Calculated properties

[ωB97M-V//ωB97X-D3(BJ)] an intermediate of the gas-phase ligand exchange RuCl4 + AlI3 → RuCl3I + AlClI2, singlet, with both the old and the new bonds (remark: not checked against measurements; a ground state's spin is unsure; spin-contaminated): relative enthalpy at 298 K (vs. separated reactants) = -97.9 kJ/mol
[PW6B95-D3(BJ)//ωB97X-D3(BJ)] product complex of the gas-phase reaction Mo(N(CH3)2)4 + Si(NH2)4 → Mo(NHSi(NH2)3)(N(CH3)2)3 + HN(CH3)2, singlet; second reactant: a molecular model of an amino group; surface modeled: silicon nitride (remark: not checked against measurements): relative enthalpy at 298 K (vs. separated reactants) = -28.7 kJ/mol
[r2SCAN-D4//ωB97X-D3(BJ)] post-reaction complex for the gas-phase ligand metathesis MoBr4 + Al(CH3)3 → Mo(CH3)Br3 + Al(CH3)2Br, triplet spin state (remark: not checked against measurements): relative enthalpy at 298 K (vs. separated reactants) = -117.1 kJ/mol
[ωB97M-V//ωB97X-D3(BJ)] the reactant complex of the gas-phase protolysis BBr3 + (CH3)3CNH2 → BBr2NHC(CH3)3 + HBr, singlet (remark: not checked against measurements): relative enthalpy at 298 K (vs. separated reactants) = -122.9 kJ/mol
[PW6B95-D3(BJ)//ωB97X-D3(BJ)] post-reaction complex for the gas-phase ligand metathesis NbF5 + In(CH3)3 → Nb(CH3)F4 + In(CH3)2F, calculated as a singlet (remark: not checked against measurements): relative enthalpy at 298 K (vs. separated reactants) = -102.9 kJ/mol
[r2SCAN-D4//ωB97X-D3(BJ)] post-reaction complex for the gas-phase ligand metathesis MoO2F2 + SiH(CH3)3 → MoH(O)2F + SiF(CH3)3, calculated as a singlet (remark: not checked against measurements): relative enthalpy at 298 K (vs. separated reactants) = -55.7 kJ/mol
[ωB97M-V//ωB97X-D3(BJ)] gas-phase Hf(CH3)3Cl···Al(CH3)3 adduct formed prior to ligand exchange to Hf(CH3)4 and Al(CH3)2Cl, calculated as a singlet (remark: not checked against measurements): relative enthalpy at 298 K (vs. separated reactants) = -72.0 kJ/mol
[PBE0-D3(BJ)//ωB97X-D3(BJ)] an intermediate of the gas-phase ligand exchange Hf(N(CH3)2)4 + SiH2Cl2 → Hf(N(CH3)2)3Cl + SiH2ClN(CH3)2, singlet, with both the old and the new bonds (remark: not checked against measurements): relative enthalpy at 298 K (vs. separated reactants) = -55.6 kJ/mol
[PW6B95-D3(BJ)//ωB97X-D3(BJ)] reactant complex of the gas-phase oxidative addition TaHCp2 + Si2H6 → TaH(SiH3)2Cp2, triplet spin state (remark: not checked against measurements; strong spin-orbit coupling is left out): relative enthalpy at 298 K (vs. separated reactants) = -19.2 kJ/mol
[ωB97M-V//ωB97X-D3(BJ)] gas-phase RhHCl2···BH3 adduct formed prior to ligand exchange to RhH2Cl and BH2Cl, triplet spin state (remark: not checked against measurements): relative enthalpy at 298 K (vs. separated reactants) = -65.4 kJ/mol
[ωB97M-V//ωB97X-D3(BJ)] product complex of the gas-phase protolysis Rh(MeCp)(chd) + CH3SH → Rh(CH3S)(chd) + MeCpH, singlet; MeCpH: 1-methylcyclopentadiene, chd: 1,3-cyclohexadiene (remark: not checked against measurements): relative enthalpy at 298 K (vs. separated reactants) = 30.1 kJ/mol
[r2SCAN-D4//ωB97X-D3(BJ)] intermediate in the gas-phase ligand metathesis Co(CH2CHCH2)(CO)3 + BCl3 → CoCl(CO)3 + BCl2CH2CHCH2, S = 0, new bonds formed and old bonds not yet broken (remark: not checked against measurements): relative enthalpy at 298 K (vs. separated reactants) = 8.5 kJ/mol
[ωB97M-V//ωB97X-D3(BJ)] intermediate in the gas-phase ligand metathesis TaH2F3 + BH3 → TaH3F2 + BH2F, S = 0, new bonds formed and old bonds not yet broken (remark: not checked against measurements): relative enthalpy at 298 K (vs. separated reactants) = -74.1 kJ/mol
[PBE0-D3(BJ)//ωB97X-D3(BJ)] prereaction complex for the ligand exchange Nb(CH3)3Cl2(g) + SiH3N(CH3)2(g) → Nb(N(CH3)2)(CH3)3Cl(g) + SiH3Cl(g), calculated as a singlet (remark: not checked against measurements): relative enthalpy at 298 K (vs. separated reactants) = -6.2 kJ/mol
[ωB97M-V//ωB97X-D3(BJ)] product complex for the gas-phase abstraction reaction CrO2Cl2 + SiCl3 → CrO2Cl + SiCl4, spin-1/2 state (remark: not checked against measurements): relative enthalpy at 298 K (vs. separated reactants) = -254.0 kJ/mol
[PBE0-D3(BJ)//ωB97X-D3(BJ)] the reactant complex of the gas-phase ligand exchange WH2Cp2 + BCl3 → WHCp2Cl + BHCl2, singlet (remark: not checked against measurements): relative enthalpy at 298 K (vs. separated reactants) = -44.1 kJ/mol